Simulation summary

Within LDA, Cd3Zn3S2Te4 in P3m1 is found to have a calculated electronic band gap of 0.00 eV.